We ran RPA@r²SCAN on CsNa2VO4 (I-42m) (remark: doubtful: it includes the strain energy of another functional's geometry) and found that its formation energy is -2.28 eV/atom.
We ran PET-OMAD-S (machine-learned potential) on CaZrN2 (I41/amd) and found that its formation energy is -1.61 eV/atom.